| Crystal | Case | Functional | Ar–C nearest-neighbour bond length for charge +2 [Å] | Ar–C nearest-neighbour bond length for charge +1 [Å] | Ar–Si nearest-neighbour bond length for charge 0 [Å] |
|---|---|---|---|---|---|
| 4H-carborundum | argon in an interstitial position | r2SCAN meta-GGA | 1.75 | 2.02 | 2.00 |